Relaxed structures from a DFT study of HCOOH adsorbed on a free monolayer of h-BN

They can include metastable forms and reference structures, such as a clean host or a free molecule. Learned potentials proposed many of the starting structures, and made any amorphous part.

A slab (B25CH2N25O2), relaxed in r2SCAN+rVV10 with the first atom held:
55
Lattice="12.5026 0 0 -6.2513 10.8276 0 0 0 17" pbc="T T F"
B 0 1.444 5.028
N 1.251 0.72 5.036
N 3.752 0.72 5.037
N 6.252 0.72 5.029
N 8.752 0.72 5.017
N 11.253 0.72 5.019
B 2.5 1.443 5.038
B 5.002 1.442 5.035
B 7.503 1.44 5.024
B 10.004 1.442 5.01
N 0 2.886 5.019
N 2.501 2.886 5.035
N 5.002 2.886 5.038
N 7.503 2.885 5.029
N 10.002 2.885 4.99
B -1.249 3.608 5.015
B 1.249 3.608 5.027
B 3.75 3.607 5.037
B 6.251 3.606 5.038
B 8.756 3.598 5.024
N -1.249 5.053 4.988
N 1.251 5.052 5.018
N 3.752 5.051 5.034
N 6.252 5.051 5.041
B -2.49 5.775 5.024
B 0.001 5.773 5.008
B 2.5 5.773 5.027
B 5 5.774 5.037
B 7.497 5.776 5.048
N -2.499 7.217 5.028
N 0.001 7.217 5.016
N 2.501 7.217 5.025
N 5.002 7.217 5.035
N 7.502 7.217 5.041
B -3.749 7.94 5.038
B -1.247 7.94 5.023
B 1.251 7.939 5.022
B 3.751 7.939 5.029
B 6.25 7.94 5.037
N -3.75 9.382 5.038
N -1.249 9.383 5.028
N 1.251 9.382 5.024
N 3.752 9.382 5.026
N 6.252 9.382 5.035
B -5.001 10.105 5.037
B -2.499 10.105 5.035
B 0.001 10.104 5.027
B 2.501 10.104 5.023
B 5.001 10.105 5.028
N 8.754 5.051 5.085
H 8.797 5.014 7.172
O -1.798 3.933 7.995
O 8.74 5.033 8.15
C 9.82 4.421 8.644
H 9.783 4.428 9.742

A slab (B25CH2N25O2), relaxed in r2SCAN+rVV10 with the first atom held:
55
Lattice="12.5026 0 0 -6.2513 10.8276 0 0 0 17" pbc="T T F"
B 0 1.444 5.028
N 1.249 0.723 5.032
N 3.75 0.723 5.05
N 8.752 0.722 5.047
N 11.251 0.721 5.005
B 2.498 1.444 5.041
B 10.005 1.435 5.042
N 0 2.889 5.001
N 2.5 2.888 5.032
B -1.241 3.612 5.037
B 1.251 3.609 5.022
B 3.75 3.609 5.043
N -1.25 5.053 5.042
N 1.25 5.054 5.031
N 3.751 5.053 5.042
B 0.002 5.776 5.037
B 2.501 5.775 5.038
B 5 5.776 5.047
N 0 7.219 5.044
N 2.5 7.219 5.041
N 5.001 7.219 5.043
B 1.251 7.94 5.043
B 3.751 7.94 5.04
B 6.251 7.942 5.044
N -3.751 9.385 5.05
N 1.25 9.384 5.045
N 3.751 9.384 5.034
N 6.251 9.384 5.035
B -5.002 10.108 5.042
B 2.501 10.104 5.041
B 5.002 10.106 5.026
N 6.252 0.722 5.055
B 5 1.444 5.053
B 7.501 1.443 5.056
N 5.001 2.888 5.051
N 7.502 2.888 5.06
N 10.004 2.887 5.102
B 6.249 3.61 5.056
B 8.747 3.613 5.067
N 6.251 5.053 5.053
N 8.752 5.053 5.059
B -2.5 5.776 5.054
B 7.5 5.777 5.055
N -2.501 7.219 5.054
N 7.501 7.219 5.051
B -3.751 7.942 5.053
B -1.25 7.941 5.051
N -1.25 9.384 5.053
B -2.501 10.107 5.052
B 0 10.106 5.052
H 10.099 2.882 7.194
O -0.505 1.775 8.006
O 10.083 2.959 8.171
C -1.343 2.336 8.658
H -1.334 2.411 9.755

A slab (B25CH2N25O2), relaxed in r2SCAN+rVV10 with the first atom held:
55
Lattice="12.5026 0 0 -6.2513 10.8276 0 0 0 17" pbc="T T F"
B 0 1.444 5.028
N 3.757 0.718 4.974
N 6.257 0.718 4.998
N 8.757 0.718 5.012
N 11.258 0.718 5.023
B 2.516 1.445 5.013
B 5.006 1.441 4.991
B 7.506 1.44 5.007
B 10.005 1.441 5.017
N 0.005 2.884 5.013
N 2.506 2.884 4.976
N 5.006 2.884 4.99
N 7.507 2.884 5.007
N 10.007 2.884 5.014
B -1.246 3.606 5.012
B 1.258 3.606 4.998
B 3.757 3.605 4.992
B 6.255 3.604 5.003
B 8.756 3.605 5.011
N -1.245 5.049 5.007
N 1.256 5.049 5.001
N 3.756 5.049 4.999
N 6.256 5.049 5.007
N 8.757 5.049 5.01
B -2.496 5.771 5.008
B 0.006 5.771 5.006
B 2.507 5.77 5.003
B 5.006 5.77 5.007
B 7.506 5.77 5.01
N -2.495 7.214 5.006
N 0.005 7.215 5.006
N 2.506 7.215 5.008
N 5.006 7.214 5.012
N 7.507 7.214 5.013
B -3.745 7.935 5.01
B -1.245 7.937 5.005
B 1.256 7.937 5.008
B 3.756 7.936 5.013
B 6.256 7.934 5.015
N -3.745 9.38 5.01
N -1.245 9.38 4.999
N 1.256 9.38 5.008
N 3.757 9.38 5.017
N 6.257 9.38 5.021
B -4.995 10.095 5.026
B -2.493 10.104 4.996
B 0.005 10.103 5.002
B 2.505 10.102 5.013
B 5.005 10.101 5.022
N 1.256 0.718 5.077
H 1.188 0.682 7.16
O 3.076 1.757 7.994
O 1.119 0.647 8.137
C 2.194 1.259 8.64
H 2.155 1.243 9.739

A slab (B25CH2N25O2), relaxed in r2SCAN+rVV10 with the first atom held:
55
Lattice="12.5026 0 0 -6.2513 10.8276 0 0 0 17" pbc="T T F"
B 0 1.444 5.028
N 3.758 0.716 5.022
N 6.258 0.715 5.022
N 8.758 0.715 5.026
N 11.258 0.716 5.032
B 2.514 1.444 5.019
B 5.01 1.438 5.017
B 7.508 1.437 5.023
B 10.007 1.438 5.024
N 0.005 2.88 4.991
N 2.508 2.88 4.983
N 5.008 2.881 5.01
N 7.508 2.881 5.02
N 10.008 2.881 5.016
B -1.244 3.603 5.008
B 1.257 3.603 5.011
B 3.757 3.603 5.002
B 6.258 3.603 5.017
B 8.758 3.603 5.02
N -1.244 5.046 5.015
N 1.257 5.045 5.013
N 3.758 5.046 5.012
N 6.258 5.046 5.02
N 8.758 5.046 5.022
B -2.493 5.767 5.024
B 0.008 5.766 5.022
B 2.506 5.766 5.021
B 5.007 5.767 5.022
B 7.508 5.767 5.026
N -2.494 7.212 5.03
N 0.007 7.211 5.029
N 2.507 7.211 5.029
N 5.008 7.212 5.03
N 7.508 7.212 5.032
B -3.744 7.931 5.034
B -1.243 7.932 5.032
B 1.257 7.932 5.031
B 3.757 7.932 5.033
B 6.257 7.931 5.035
N -3.744 9.377 5.039
N -1.244 9.377 5.032
N 1.257 9.377 5.032
N 3.757 9.377 5.036
N 6.258 9.377 5.042
B -4.995 10.093 5.049
B -2.493 10.099 5.033
B 0.007 10.099 5.029
B 2.507 10.099 5.032
B 5.006 10.099 5.039
N 1.257 0.717 5.086
H 1.304 0.797 7.174
O 1.293 2.993 7.99
O 1.364 0.742 8.151
C 1.362 1.985 8.64
H 1.433 1.953 9.736
